DFT results

compound & space group & system & method & remark & result \\
\hline
Mo-site Na in free-standing 2H-MoS$_2$ single layer & - & - & r2SCAN+rVV10 & such values missed their lab check & transition level above valence band (-1/-2) 1.97 eV; transition level below conduction band (-1/-2) -0.20 eV; transition level relative to the vacuum level (-1/-2) -4.19 eV \\
N vacancy near the Si$_3$N$_4$/GaN interface, polar faces of GaN & - & 1.4 Å into the amorphous Si3N4 from interface 2, the N face, (000-1), of GaN against Si3N4, total charge +1, reaction: the N vacancy + H2 → 2 H on its cations & HISS & one path at one site in one model; the bonds that change differ from those named; the reactants have a lower arrangement; not checked against measurements & forward barrier 0.80 eV; reaction energy (final less initial state) -0.58 eV \\
single gas-phase pair of neutral Si and La atoms & - & spin-polarized (unrestricted), lowest state found & scalar-relativistic r2SCAN & - & net number of unpaired spins (1.4 Å apart) 1; net number of unpaired spins (1.5 Å apart) 1; net number of unpaired spins (1.6 Å apart) 1; net number of unpaired spins (1.8 Å apart) 1; net number of unpaired spins (2 Å apart) 1; net number of unpaired spins (2.2 Å apart) 1 \\
isolated Y atom on a suspended pristine 1H-NbS$_2$ monolayer & - & at its adsorption site & rev-vdW-DF2 & - & Bader charge of Y 1.77 e; Hirshfeld moment of Y 0.00 μB; net spin moment 0 μB; shortest Y-S distance 2.47 Å; shortest Y-Nb distance 3.51 Å \\
Sn in place of one Ni atom 0.1 Å below the Ni/Si-terminated NiSi(010) surface & - & axes b < a < c, Sn relaxes off the site & r2SCAN+rVV10 on rescaled rev-vdW-DF2 geometries & the same calculation in rev-vdW-DF2 missed its lab check on pure metals; metastable, as a structure with a displaced host atom lies lower & substitution energy (Sn taken from solid α-Sn, Ni returned to ferromagnetic solid Ni) 0.28 eV; segregation energy (from the like site 5.0 Å deep, negative if this site is favored) -3.92 eV \\
amorphous Al$_2$O$_3$ with 7.2 OH/nm² & - & reaction MoCl5 → MoCl4* + Cl* at a full inhibitor layer of hexafluoroacetylacetone (enol) (bound by Hhfac + OH* → C5HO2F6* + H2O; 2.7 per nm²), 1.11 nm² periodic slab, gas held at 10 Pa & transition-state theory on optB88-vdW//r2SCAN+rVV10 & not checked against measurements; a product has no bond to the surface, and might desorb; a surface atom is drawn up, over an unknown barrier; an unconfirmed saddle; one patch of a glass that a learned potential made; other bonds change too; the slab has a lower form; with estimated vibrations & log10 of the reverse rate constant in s⁻¹ (400 °C) -0.2 \\
Si vacancy near the interface of SiO2 on the polar faces of 4H-SiC (model 4) & - & 3.8 Å into the 4H-SiC from interface 2, the C face, (000-1), of 4H-SiC against SiO2, at a site bonded to 4 C, Fermi level at the VBM of 4H-SiC, against Si & DFT (r2SCAN) & one site in one model; not checked against measurements & formation energy (charge -1) 8.57 eV; formation energy (charge -2) 10.52 eV; formation energy (charge -3) 12.94 eV; formation energy (charge -4) 15.85 eV \\
YAl$_3$N$_4$ & Cm & substitutional Ta on the Y site, ordered alloy, under the most favorable growth conditions for the defect, Δμ_Ta = -1.09 eV and Δμ_Y = -2.31 eV relative to the elemental phases & r2SCAN with HSE06 band edges & the host itself is unstable; the chemical potentials are unsure; not checked against measurements & formation energy with Fermi level at valence band top (charge +2) -5.60 eV; formation energy with Fermi level at valence band top (charge 0) 0.58 eV; formation energy with Fermi level at valence band top (charge -1) 4.84 eV; formation energy with Fermi level at valence band top (charge -2) 8.93 eV \\